| crystal | symmetry | system | observed | theory | calculated band gap [eV] |
|---|---|---|---|---|---|
| LiBi3O4At2 | Amm2 | - | - | HSE06 | 1.79 |
| tetragonal gadolinium osmium silicide GdOs₂Si₂ | I4/mmm, #139 | - | - | HSE06 | 0.00 |
| orthorhombic BaAg₂GeS₄ | I222, #23 | - | BaAg2GeS4 (tetragonal, I-42m): band gap = 2.12 eV | GLLB-SC | 1.53 |
| rhombohedral Bi₂S₂Te | R3m, #160 | free-standing 2D crystal, 1 layer | - | HSE06+D3 | 1.60 |